Calculated properties

Formula & Symmetry & System & Functional & Remark & Result \\
\hline
Ge₇Si & #38 & - & GGA-PBEsol & - & theoretical highest occupied to lowest unoccupied eigenvalue gap 0.110 eV \\
zincblende HgTe & - & Bi-for-Te substitution (BiTe), dopant: Bi, 25% & PBEsol0 & doubtful: the k-mesh, or the interpolation on it, may be too coarse & theoretical highest occupied to lowest unoccupied eigenvalue gap 0.000 eV; M_tot per cell 0.250 Bohr magnetons; largest local spin magnetic moment μ_spin 0.073 Bohr magnetons \\